{"compound": "Au", "space_group": "Fm-3m, No. 225", "system": "isolated 2.38 nm thick (111) slab, 10 atomic layers, 300 K, current along [10-1]", "method": "r2SCAN", "remark": "not checked against measurements", "ballistic-limit G/W [G₀/nm]": 27.8, "Sharvin conductance per unit cross section GSh/A [×10¹⁵ S/m²]": 0.903, "ballistic conductance per area normalized to the bulk value": 1.00, "(σ/τ)/(σ/τ)_bulk at equal constant τ": 0.964}
{"compound": "NiSi", "space_group": "Pnma, No. 62", "system": "isolated 0.67 nm thick (010) slab, 4 atomic layers, with 3.5 N atoms/nm² adsorbed in an ordered layer on the top face, 300 K, current along [100]", "method": "r2SCAN", "remark": "not checked against measurements", "ballistic-limit G/W [G₀/nm]": 3.68, "Sharvin conductance per unit cross section GSh/A [×10¹⁵ S/m²]": 0.428, "ballistic conductance per area normalized to the bulk value": 0.661, "(σ/τ)/(σ/τ)_bulk at equal constant τ": 0.371, "ballistic conductance normalized to the clean-film value in the same crystallographic direction": 0.627}